compound & space group & case & theory & remark & result \\
\hline
ordered AlSb0.8As0.2 & R-3m & - & TM & - & density of electronic states g(E) within roughly 0.2 eV on either side of the Fermi level 0.422 states/eV per atom \\
Cd6Rh2Pt & P-3m1 & - & vdW-DF3-opt2 & - & density of electronic states g(E) within roughly 0.2 eV on either side of the Fermi level 0.402 states/eV per atom \\
WPtNi2Al4 & R3m & - & DFT (r2SCAN) & - & density of electronic states g(E) within roughly 0.2 eV on either side of the Fermi level 0.519 states/eV per atom \\
KCaHf2O6 & Cmmm & - & GAM & - & density of electronic states g(E) within roughly 0.2 eV on either side of the Fermi level 0.678 states/eV per atom \\
HfVSb & I4/mmm & - & DFT (r2SCAN) & - & density of electronic states g(E) within roughly 0.2 eV on either side of the Fermi level 0.510 states/eV per atom; VRH shear modulus G 47.76 GPa; Young's modulus (Voigt–Reuss–Hill average) 127.8 GPa; C11 152.4 GPa; C12 105.8 GPa; C13 113.0 GPa \\
Hf3ZrO2Te2 & P3m1 & using the Hf3ZrC2Te2 cell parameters & DFT (r2SCAN) & - & density of electronic states g(E) within roughly 0.2 eV on either side of the Fermi level 0.543 states/eV per atom; VRH shear modulus G 37.82 GPa; Young's modulus (Voigt–Reuss–Hill average) 102.9 GPa; C11 162.3 GPa; C12 105.3 GPa; C13 84.38 GPa \\
Co2NiCu & P21/m & - & hybrid DFT (HSE06) & doubtful: the run may have ended in a false, metastable or unconverged electronic or spin state & density of electronic states g(E) within roughly 0.2 eV on either side of the Fermi level 0.335 states/eV per atom; spin polarization near EF -42.36 %; maximum local spin moment 2.195 μB \\
Mn2Ga2Si & P-3m1 & - & DFT (r2SCAN) & - & density of electronic states g(E) within roughly 0.2 eV on either side of the Fermi level 0.452 states/eV per atom; spin polarization near EF -36.27 %; maximum local spin moment 2.503 μB \\